DFT results

Ni5Zn2Sn (I4/mmm) by r²SCAN → bare conduction-electron plasma energy Ep 4.86 eV, minimum principal-axis bare plasma energy ħω_p,min 4.38 eV, lowest plasmon excitation energy 15.51 eV, Q_LSP (−ε′/ε″) at 633 nm 0.60, solar absorptance αs (opaque) 39 %, daylight transmittance of a 10 nm film 36 %
SrAuGa (P6̄m2) by r²SCAN → bare conduction-electron plasma energy Ep 5.50 eV, minimum principal-axis bare plasma energy ħω_p,min 5.11 eV, lowest plasmon excitation energy 3.48 eV, width of the transparency window above the plasmon 0.00 eV, Q_LSP (−ε′/ε″) at 633 nm 0.65, solar absorptance αs (opaque) 32 %
BaCePt₂As₂ (P3̄m1) by r²SCAN → bare conduction-electron plasma energy Ep 2.81 eV, minimum principal-axis bare plasma energy ħω_p,min 0.48 eV, lowest plasmon excitation energy 12.54 eV, solar absorptance αs (opaque) 55 %, daylight transmittance of a 10 nm film 40 %, energy width ΔE of the hyperbolic window 0.07 eV
Ca₂LaAl (P4mm) by r²SCAN → bare conduction-electron plasma energy Ep 1.64 eV, minimum principal-axis bare plasma energy ħω_p,min 1.58 eV, lowest plasmon excitation energy 10.49 eV, Q_LSP (−ε′/ε″) at 633 nm 0.83, solar absorptance αs (opaque) 37 %, daylight transmittance of a 10 nm film 38 %
CaPd₆In (P6̄m2) by r²SCAN → bare conduction-electron plasma energy Ep 3.80 eV, minimum principal-axis bare plasma energy ħω_p,min 3.59 eV, lowest plasmon excitation energy 8.55 eV, Q_LSP (−ε′/ε″) at 633 nm 0.37, solar absorptance αs (opaque) 39 %, daylight transmittance of a 10 nm film 27 %
LaPd₂Ag (R3̄m) by r²SCAN → bare conduction-electron plasma energy Ep 4.84 eV, minimum principal-axis bare plasma energy ħω_p,min 3.44 eV, lowest plasmon excitation energy 8.67 eV, solar absorptance αs (opaque) 45 %, daylight transmittance of a 10 nm film 35 %, energy width ΔE of the hyperbolic window 0.00 eV
V₃Pd (Cmmm) by r²SCAN → bare conduction-electron plasma energy Ep 3.89 eV, lowest plasmon excitation energy 9.92 eV, Q_LSP (−ε′/ε″) at 633 nm 0.11, solar absorptance αs (opaque) 35 %, daylight transmittance of a 10 nm film 16 %, mean imaginary dielectric constant ε₂ due to interband transitions at wavelengths of 800 to 2500 nm 58
YCu₁₁Zn (C2/m) by r²SCAN → bare conduction-electron plasma energy Ep 5.33 eV, minimum principal-axis bare plasma energy ħω_p,min 4.36 eV, lowest plasmon excitation energy 11.38 eV, Q_LSP (−ε′/ε″) at 633 nm 1.1, solar absorptance αs (opaque) 25 %, daylight transmittance of a 10 nm film 32 %